Formula & Space group & Case & Functional & Result \\
\hline
Ni$_{21}$Lu$_{2}$B$_{6}$ & Fm-3m & - & r2SCAN meta-GGA & net spin moment 0.04 μB per atom \\
telluronevskite (Bi3TeSe2) & P-3m1 & - & r2SCAN+rVV10 & shear modulus 19 GPa; tensile modulus 47 GPa \\
SrPbO3 & P-1 & - & the study of doping limits (r2SCAN, against HSE06's band edges) & E$_{CBM}$ − E$_{pin}$ for n-type doping -0.54 eV \\
Ru$_{2}$CaB$_{2}$ & I4/mmm & interstitial H & r2SCAN meta-GGA & H binding energy (one added atom) 0.11 eV; effective volume of one added hydrogen atom -1.2 Å3; ΔM$_{tot}$ of the cell on adding one H atom 0.00 μ_B \\
Sr-gehlenite (Al$_{2}$Sr$_{2}$SiO$_{7}$) & Cmm2 & - & r2SCAN+U ΔSCF, scaled to measurement & estimated energy of the first Ce³⁺ 4f–5d absorption band 3.69 eV \\
Rh$_{2}$LiSi$_{2}$ & P4/mbm & face: (2 1 1), rich: Si & DFT (PBEsol) & surface energy of the most stable (211) termination in the Si-rich limit 1.30 J m-2 \\
K2CdO2 & Pbcn & (100) surface & r2SCAN meta-GGA & ionisation energy 2.98 eV \\
perovskite VYO$_{3}$ (121) & Pnma & - & r2SCAN+U & surface energy γ 1.51 J m-2 \\
HgBe2Se3 & Fdd2 & - & HSE06 hybrid DFT & calculated band gap E$_{g}$ 2.55 eV \\
Cr$_{5}$W$_{3}$ (101) & Amm2 & spin polarization neglected & DFT (PBEsol) & surface energy γ 3.60 J m-2 \\
ScInS3 & Cmc21 & - & HSE06 hybrid DFT & calculated direct gap E$_{g}$^dir 2.74 eV; calculated electronic band gap E$_{g}$ with SOC included 2.64 eV \\
CuAl2-type NiZr$_{2}$ (001) & - & spin polarization neglected & r2SCAN meta-GGA & work function Φ 4.08 eV \\